Formula & System & Functional & d(Hf–Si) [angstrom] & Shortest Hf–N bond length (central atom to ligand) [angstrom] & Longest Hf–N distance from the central atom to a ligand [angstrom] & Smallest N–Hf–N bond angle [degrees] & θ_max(N–Hf–N) [degrees] & Smallest N–Hf–Si bond angle [degrees] \\
\hline
gaseous Hf(SiH3)(NMe2)3⁺ & doublet, cation of: tris(dimethylamido)(silyl)hafnium & ωB97X-D3(BJ) & 2.782 & 1.990 & 2.072 & 116 & 121 & 60 \\